Computed values

- Cs3NbTeS3 (space group Pm, #6): r2SCAN+rVV10 density 3.90 g/cm³, energy above competing phases 20 meV/atom, cohesive energy 3.99 eV/atom